DFT results

compound & space group & case & method & ΔE$_{rxn}$ for hydrolytic decomposition yielding H$_2$S [eV per H₂O] \\
\hline
Cu$_2$MgSnS$_4$ & I$\bar{4}$2m & anion: S & HSEsol & -0.24 \\